Re at the coincidence interface of Cu(111) with β-Si3N4(0001), most stable site, one solute atom per 0.50 nm², matched at 9:1 surface cells, rotated by 0°, Si3N4 strained by -0.3% and -0.3% by r2SCAN (remark: an idealized interface, with no sites tried inside the Si3N4) → nearest N neighbor distance of the Re solute 1.99 Å, nearest Cu neighbor distance of the Re solute 2.47 Å, nearest Si neighbor distance of the Re solute 2.51 Å, net Bader charge of the Re solute 0.25 e, Hirshfeld magnetic moment of the Re solute 0.79 μB, V_Voronoi of the Re solute 12.5 Å³